{"compound": "gaseous La(OH)2", "system": "name: dihydroxolanthanum", "method": "binary-encounter-Bethe (BEB) theory on G0W0 levels//ωB97X-D3(BJ)", "remark": "not checked against measurements", "Maxwellian electron-impact ionization rate coefficient at Te = 2 eV [m³/s]": 3.7e-15, "Maxwellian electron-impact ionization rate coefficient at Te = 3 eV [m³/s]": 1.2e-14, "Maxwellian electron-impact ionization rate coefficient at Te = 5 eV [m³/s]": 3.8e-14, "Maxwellian electron-impact ionization rate coefficient at Te = 10 eV [m³/s]": 1.2e-13}
{"compound": "SiH2I2* → SiH2I* + I* reaction on Ni-precovered (22.9 Ni/nm²), Ni-terminated δ-Ni2Si(100) with axes b < a < c", "system": "in-plane cell area 1.05 nm²", "method": "rev-vdW-DF2", "remark": "not checked against measurements; it may split as it lands; an adsorbed state may be short-lived", "energy of reaction with all species adsorbed separately [eV]": -2.53}
{"compound": "O-precovered Ru(0001) (0.25 ML, hcp sites, 2×2)", "system": "C atom (bonded to H, 2 C and Ru; one of 5 alike) of intact adsorbed (2,4-dimethylpentadienyl)(ethylcyclopentadienyl)ruthenium, adsorbed at an areal density of 0.99/nm²", "method": "RPBE ΔSCF on r²SCAN+rVV10 geometries", "remark": "not checked against measurements", "core-level C 1s binding-energy shift (relative to C bonded to H, 2 C and Ru in gaseous Ru(EtCp)(dmpd), a mean over 5 such atoms, after adding the adsorbate-free surface's work function) [eV]": 0.29}
{"compound": "B_i in amorphous Ta2N", "system": "optimized from starting points in the largest free-volume pockets, avg. over sites", "method": "PBEsol on r²SCAN geometries", "remark": "not checked against measurements; a learned potential made the glass; an estimate, as the glass settled further at some sites", "solution energy relative to bulk B [eV]": -0.47}
{"compound": "tungsten disilicide", "space_group": "No. 139", "system": "carbon interstitial defect (C_i), other low-energy C position, 2 W + 4 Si coordination, distance to nearest ideal W site 1.61 Å", "method": "r2SCAN", "minimum C-W distance [Å]": 1.89, "minimum C-Si distance [Å]": 2.13}
{"compound": "zinc-blende GaAs", "space_group": "F-43m", "system": "O on As's site next to Si on Ga's site, charge -1, spin 1/2, about Cs symmetry, nucleus: Si with 1 O at 1.60 Å and 3 As at 2.37 to 2.50 Å, part of the defect, 3.8 Å from the atom with the most spin", "method": "HSE06", "remark": "this charge is never the stable one; rough, as it's sensitive to the k-mesh; the isotropic part lacks core polarization", "weakest principal silicon-29 hyperfine coupling [MHz]": 0.34, "intermediate-magnitude principal value of the ²⁹Si hyperfine tensor [MHz]": 0.40, "²⁹Si principal hyperfine coupling constant of largest magnitude [MHz]": 0.75}
{"compound": "In-substituted GaN in the layered hexagonal phase, kept flat, with In at 16.7% cation-site occupancy", "system": "wz (0001) in-plane lattice, ε∥ = +1%, 1 SQS, Ga40In8N48", "method": "PBEsol", "remark": "not checked against measurements", "energy above the wurtzite film [meV per formula unit]": 481.8}
{"compound": "Al(C2H5)2(dmap) adsorbed on Al/Cu-terminated η2-CuAl(001) (axes b < c < a)", "system": "dmap: 1-dimethylamino-2-propoxide", "method": "rev-vdW-DF2", "remark": "this method missed its lab check", "adsorption energy (negative values indicate binding) [eV]": -2.11, "formation energy referenced to solid Al and gas-phase CH4, H2O, NH3 and H2 [eV]": 3.68}
{"compound": "Al2O3 film on the As-terminated In0.5Ga0.5As(001) substrate", "system": "Al atom (bonded to 2 O at 1.78 to 1.82 Å, 1 F at 1.88 Å and 1 As at 2.45 Å; bonded to the added F; 1.1 Å into the amorphous Al2O3 from the interface) at an O vacancy with added F (charge +1; 0.9 Å into the amorphous Al2O3 from the interface) in a stack", "method": "HSE06 ΔSCF", "remark": "atoms' shifts narrowly missed their lab check; one small model of the interface; the alloy is an ordered stand-in; the frozen core made Al's shifts 12% off in test molecules", "XPS binding-energy shift of Al 2p from the same atom's defect-free value [eV]": 1.09}
{"compound": "reaction Mo((CH3)3CN)2Cl* + Al(CH3)3Cl* → Mo((CH3)3CN)2(CH3)Cl* + Al(CH3)2Cl* on Mo(110)", "method": "r²SCAN+rVV10//rev-vdW-DF2", "remark": "the same calculation in rev-vdW-DF2 missed its lab check; a pose with a barely broken bond is lower; the path may rise further; a lower minimum lies just before the saddle; only an estimate, as no saddle converged; further bonds break past the saddle", "activation energy relative to the separately adsorbed reactants [eV]": 0.35}
{"compound": "amorphous Ga-Zn oxide (Ga:Zn = 5:1)", "system": "Ga atom (bonded to 4 O; 3.96 Å from the defect) at interstitial H (charge -1; as a hydroxyl; nearest metals Ga at 2.4 Å, Ga at 2.6 Å, Zn at 2.6 Å, Ga at 2.7 Å and Zn at 2.9 Å)", "method": "r2SCAN", "remark": "such values missed their lab check; a learned potential made the glass; metals trap two of the electrons; includes a lasting rearrangement of the glass", "nuclear quadrupole coupling constant C_Q of ⁷¹Ga [MHz]": 10.5, "asymmetry ηQ of the quadrupole coupling tensor": 0.73}
{"compound": "the reaction SiFI2* → SiFI* + I* on Mo/Si-terminated tetragonal MoSi2(110)", "method": "optB88-vdW//rev-vdW-DF2", "remark": "not checked against measurements", "energy of reaction with all species adsorbed separately [eV]": 0.21}
{"compound": "Ga7AlAs8", "space_group": "F-43m", "system": "interstitial Cr, an ordered alloy", "method": "HSE06", "remark": "a lower state may be missing; a further charge may be stable; this method missed its lab check", "most positive stable charge [e]": 1, "lower limit of the stable charge states [e]": 0.00}
{"compound": "individual Ge atom on an uncovered GaN(10-10) substrate", "method": "transition-state theory on r²SCAN+rVV10", "remark": "this method missed its lab check on barriers; a lower site may have been missed; the adatom is metastable, as it's lower once it enters or rearranges the surface; relaxed in another spin state, of nearly the same energy; the program warned about an electronic state; assumes that the spin changes freely along the path; the prefactor is assumed, and may be tenfold off", "rate constant k_hop(25 °C) per path, second easiest direction [s⁻¹]": 1.7e-15, "rate constant k_hop(100 °C) per path, second easiest direction [s⁻¹]": 5.3e-10, "rate constant k_hop(250 °C) per path, second easiest direction [s⁻¹]": 0.0010, "rate constant k_hop(400 °C) per path, second easiest direction [s⁻¹]": 3.1}
{"compound": "amorphous In-Ga-Zn oxide (In:Ga:Zn = 3:1:1)", "system": "O atom (bonded to 3 In and 1 Ga; to 2 In and 1 Ga without the defect; 1.89 Å from the defect) at an O vacancy holding one H (charge -1; as H on metal; the missing O was bonded to 2 In and 1 Ga; nearest metals In at 2.0 Å, Ga at 2.2 Å, In at 2.3 Å, In at 3.4 Å and Ga at 3.6 Å)", "method": "r2SCAN", "remark": "not checked against measurements; a learned potential made the glass; metals trap two of the electrons, and in HSE06 such forms are almost never as stable as charge +1; without the cell's charged background, about 0.2 eV higher per unit of positive charge; with the core hole its sign may differ", "O 1s XPS binding energy shift (initial-state approximation) referenced to the mean of all O sites in the defect-free film [eV]": 0.07, "O 1s BE shift (initial state only, same atom, defective minus pristine) [eV]": -0.01}
{"compound": "aqueous cleavage of the Ti-N bond of Ti(OOH)(OH)2-NHTi(OH)3 (a cluster model of titanium nitride in peroxide) by water", "system": "hydrolyzed in pure water, 3 more waters included explicitly", "method": "ωB97M-V/C-PCM//B3LYP-D4", "remark": "this method missed its lab check; the metal has fewer neighbors than in many solids, so may react far more easily than its film; the metal may hold too few waters; ωB97M-V's barriers on metals are below measured ones; forms with a further bridge, which can be much lower, were left out", "largest free energy barrier at 25 °C measured from the reactants or any preceding minimum [kJ/mol]": 23.8, "log10 k (Eyring, per bond, k in s⁻¹, 25 °C, pure water)": 8.6}
{"compound": "H-terminated Ge(100)-(2×1) (one H per dimer atom)", "system": "C atom (in C9H17N2Zr; bonded to 3 H and N; one of 4 alike) of the adsorbed product of the step Ge-H* + ZrCp(NMe2)3 → Ge-Zr(C5H5)(NMe2)2* + HNMe2, adsorbed at an areal density of 0.78/nm²", "method": "r²SCAN on r²SCAN+rVV10 geometries", "remark": "the product may have lower forms", "ground-state q_Bader(C) [e]": 0.31, "final-state Bader charge of C, including the core-hole charge [e]": -0.75, "screening electrons gained by the adsorbate with the core hole (Bader count, which overstates charge transfer)": 0.15, "difference between the highest and lowest initial-state C 1s shifts of like atoms [eV]": 0.39}
{"compound": "RuCl2(CO)3* → RuCl(CO)3* + Cl* step on Al-terminated RuAl(100) at a CH3 precoverage of 5.6 nm⁻²", "system": "in-plane cell area 1.07 nm²", "method": "r²SCAN+rVV10//rev-vdW-DF2", "remark": "the same calculation in rev-vdW-DF2 missed its lab check on clean surfaces' barriers; the layer rearranges into a higher form than its reference, and a lower one may exist", "ETS − EIS, with the adsorbed reactant as initial state [eV]": 0.60}
{"compound": "H2 adsorbed on Si-terminated PtSi(011) (axes b < a < c) with 6.3 Cl per nm² adsorbed beforehand", "system": "in-plane cell area 1.58 nm²", "method": "RPBE//rev-vdW-DF2", "remark": "the same calculation in rev-vdW-DF2 missed its lab check on clean surfaces", "adsorption energy (negative values indicate binding) [eV]": 0.00}
{"compound": "theta-Al2O3", "space_group": "C2/m", "system": "Hf on Al's site next to interstitial H, charge -1, spin 1/2, on the Al site with 6 O at a mean 1.93 Å, about Cs symmetry, nucleus: O with 3 Al at 1.86 to 1.94 Å and 1 Hf at 2.10 Å, 2.1 Å from the atom with the most spin", "method": "HSE06", "¹⁷O principal hyperfine coupling constant (smallest in magnitude) [MHz]": -43.3, "¹⁷O principal hyperfine coupling constant (middle by magnitude) [MHz]": -43.8, "principal component of A(¹⁷O) with the largest absolute value [MHz]": -78.3, "core-polarization contribution to the ¹⁷O isotropic hyperfine coupling constant [MHz]": 6.60}
{"compound": "gaseous TiF4", "system": "name: titanium tetrafluoride", "method": "binary-encounter-Bethe (BEB) theory on G0W0 levels//ωB97X-D3(BJ)", "remark": "not checked against measurements", "electron-impact total ionization cross section (TICS) at 20 eV [Å²]": 0.977, "electron-impact total ionization cross section (TICS) at 30 eV [Å²]": 3.28, "electron-impact total ionization cross section (TICS) at 50 eV [Å²]": 5.79, "electron-impact total ionization cross section (TICS) at 70 eV [Å²]": 6.97, "electron-impact total ionization cross section (TICS) at 100 eV [Å²]": 7.60, "electron-impact total ionization cross section (TICS) at 200 eV [Å²]": 7.14}
{"compound": "clean GaAs (110)", "system": "reaction PH3(g) → PH2* + H* (dissociative adsorption; PH2 goes to the Ga atom and H to the P atom) at two bonded surface atoms (bare Ga and bare P), A = 1.35 nm² per surface cell", "method": "rev-vdW-DF2//r²SCAN+rVV10", "remark": "not checked against measurements", "precursor-state adsorption energy before reaction (negative = bound) [eV]": -0.68, "reaction energy with the separated reactants as the zero of energy, to the product [eV]": -0.76}
{"compound": "InGaZnO4", "space_group": "P2/m", "system": "Al on Ga's site next to interstitial O, with its cations ordered, net spin 1 μB at charge +1 and 0 μB at charge 0", "method": "HISS", "remark": "such values missed their lab check", "relaxation energy in charge state +1, from the equilibrium geometry of charge state 0 [eV]": 1.43, "SHR in charge state +1, from the geometry of charge state 0": 39, "effective phonon energy ħΩ in charge state +1, along the +1/0 configuration coordinate [meV]": 33, "relaxation energy in charge state 0, from the equilibrium geometry of charge state +1 [eV]": 1.67, "SHR in charge state 0, from the geometry of charge state +1": 44, "effective phonon energy ħΩ in charge state 0, along the +1/0 configuration coordinate [meV]": 35}
{"compound": "rutile GeO2", "space_group": "P42/mnm", "system": "vanadium (V, which isn't a vacancy) on Ge's site, net spin 0 μB at charge +1 and 1 μB at charge 0", "method": "HSE06", "remark": "such barriers missed their lab check, and real ones can be far lower", "classical thermal barrier for electron capture from the 1D configuration-coordinate model, starting charge state +1 [eV]": 0.76, "Marcus barrier for electron capture in charge state +1 [eV]": 1.16, "classical hole trapping barrier from configuration-coordinate potential energy curves, defect charge 0 before capture [eV]": 0.00, "non-radiative hole-capture barrier by Marcus theory, starting from charge state 0 [eV]": 0.01}